Calculated properties

According to RPBE//rev-vdW-DF2, the reaction CH2CHCH(CH2)O* → CH2CHCHCH2* + O* on Mo(110) has an intrinsic activation energy of the surface step, from the adsorbed reactant of 0.09 eV.